Simulation summary

[DFT-r2SCAN] WCrMnGa (F-43m): shortest Cr–Ga bond length = 2.57 angstrom, shortest W–Cr bond length = 2.57 angstrom, shortest W–Mn bond length = 2.57 angstrom
[DFT-r2SCAN] PtCu₂Zn₈ (Imm2): shortest Cu–Zn bond length = 2.44 angstrom, nearest-neighbour spacing d(Zn–Zn) = 2.52 angstrom, shortest Pt–Zn bond length = 2.61 angstrom
[r2SCAN+rVV10] CuCrP2S6 (P21/c): shortest P–S bond length = 2.01 angstrom, shortest Cu–S bond length = 2.19 angstrom, shortest Cr–S bond length = 2.43 angstrom
[DFT-r2SCAN] Na₃MnRh₂Se₆ (C2/m): shortest Rh–Se bond length = 2.52 angstrom, shortest Mn–Se bond length = 2.58 angstrom, shortest Na–Se bond length = 2.90 angstrom
[DFT-r2SCAN] Y₃Mg₃Au₂Ga (P-62m): shortest Mg–Ga bond length = 2.77 angstrom, shortest Mg–Au bond length = 2.92 angstrom, shortest Y–Au bond length = 3.07 angstrom
[DFT-r2SCAN] CsGaH₃ (P-1): shortest Ga–H bond length = 1.60 angstrom, shortest Cs–H bond length = 3.04 angstrom
[r2SCAN+rVV10] K₂Li₂PaTe₄ (C2/m): shortest Li–Te bond length = 2.75 angstrom, shortest Pa–Te bond length = 3.09 angstrom, shortest K–Te bond length = 3.56 angstrom
[DFT-r2SCAN] Mo₂AlSi (P4mm): shortest Mo–Si bond length = 2.63 angstrom, shortest Al–Si bond length = 2.66 angstrom, shortest Mo–Al bond length = 2.67 angstrom
[r2SCAN+rVV10] C₉H₁₂O₄ (P1): shortest H–O bond length = 1.01 angstrom, shortest C–H bond length = 1.08 angstrom, shortest C–O bond length = 1.24 angstrom, nearest-neighbour spacing d(C–C) = 1.34 angstrom
[DFT-r2SCAN] Mg3Ga13 (Amm2): nearest-neighbour spacing d(Ga–Ga) = 2.77 angstrom, shortest Mg–Ga bond length = 2.87 angstrom
[r2SCAN+rVV10] Ba₃AgI₂ (C2/m): shortest Ag–Ba bond length = 3.31 angstrom, shortest Ba–I bond length = 3.49 angstrom
[DFT-r2SCAN] TaWB₃ (Cmcm): nearest-neighbour spacing d(B–B) = 1.79 angstrom, shortest W–B bond length = 2.28 angstrom, shortest Ta–B bond length = 2.41 angstrom
[r2SCAN+rVV10] RbPbPSe₄ (P2₁/m): shortest P–Se bond length = 2.20 angstrom, shortest Pb–Se bond length = 3.03 angstrom, shortest Rb–Se bond length = 3.47 angstrom
[DFT-r2SCAN] ZnGa2Al4 (R-3m): shortest Zn–Al bond length = 2.74 angstrom, nearest-neighbour spacing d(Al–Al) = 2.81 angstrom, shortest Ga–Al bond length = 2.82 angstrom
[DFT-r2SCAN] TaNb₂ (I4/mmm): nearest-neighbour spacing d(Nb–Nb) = 2.84 angstrom, shortest Ta–Nb bond length = 2.87 angstrom
[DFT-r2SCAN] V2Mo4Ge3C3 (C2/c): shortest V–C bond length = 2.04 angstrom, shortest Mo–C bond length = 2.13 angstrom, shortest V–Ge bond length = 2.62 angstrom
[DFT-r2SCAN] MgZrRhIr (F-43m): shortest Mg–Ir bond length = 2.76 angstrom, shortest Mg–Rh bond length = 2.76 angstrom, shortest Zr–Rh bond length = 2.76 angstrom
[DFT-r2SCAN] SrIrSn (C2/m): shortest Ir–Sn bond length = 2.64 angstrom, shortest Sr–Ir bond length = 2.93 angstrom
[r2SCAN+U] Ba₂MnNbO₆ (Pnma): shortest Nb–O bond length = 1.92 angstrom, shortest Mn–O bond length = 1.95 angstrom, shortest Ba–O bond length = 2.78 angstrom
[DFT-r2SCAN] SrAl3 (P63/mmc): nearest-neighbour spacing d(Al–Al) = 2.76 angstrom, shortest Sr–Al bond length = 3.35 angstrom
[DFT-r2SCAN] La4Pd7Au (P-1): nearest-neighbour spacing d(Pd–Pd) = 2.76 angstrom, shortest Pd–Au bond length = 2.77 angstrom, shortest La–Pd bond length = 2.81 angstrom
[r2SCAN+rVV10] K2TlGaCl4 (P2/m): shortest K–Cl bond length = 3.06 angstrom, shortest Ga–Cl bond length = 3.08 angstrom, shortest Tl–Cl bond length = 3.16 angstrom
[r2SCAN+rVV10] KOs2O8 (P-1): shortest Os–O bond length = 1.71 angstrom, shortest K–O bond length = 2.75 angstrom
[DFT-r2SCAN] MgCoIn₄ (I4/mcm): shortest Mg–Co bond length = 2.76 angstrom, shortest Co–In bond length = 2.82 angstrom
[DFT-r2SCAN] In₃Sn₂ (R-3m): nearest-neighbour spacing d(In–In) = 3.34 angstrom, nearest-neighbour spacing d(Sn–Sn) = 3.34 angstrom
[DFT-r2SCAN] Ag5ScSe4 (C2/m): shortest Ag–Se bond length = 2.60 angstrom, shortest Sc–Se bond length = 2.72 angstrom
[DFT-r2SCAN] CaPdP (Pmc2₁): shortest Pd–P bond length = 2.28 angstrom, shortest Ca–P bond length = 2.98 angstrom
[r2SCAN+U] Sr₂FeO₄ (P2₁/c): shortest Fe–O bond length = 1.76 angstrom, shortest Sr–O bond length = 2.45 angstrom
[DFT-r2SCAN] ScCoSb (P6₃mc): shortest Co–Sb bond length = 2.58 angstrom, shortest Sc–Co bond length = 2.74 angstrom
[DFT-r2SCAN] Ta₂Ru₅ZnB₂ (P4/mbm): shortest Ru–B bond length = 2.16 angstrom, shortest Ru–Zn bond length = 2.57 angstrom, shortest Ta–B bond length = 2.57 angstrom
[DFT-r2SCAN] La₂Au₂Zn (C2/m): shortest Au–Zn bond length = 2.60 angstrom, shortest La–Au bond length = 3.14 angstrom, shortest La–Zn bond length = 3.17 angstrom
[DFT-r2SCAN] ScNi₃Al₂ (P6/mmm): shortest Ni–Al bond length = 2.38 angstrom, shortest Sc–Al bond length = 2.90 angstrom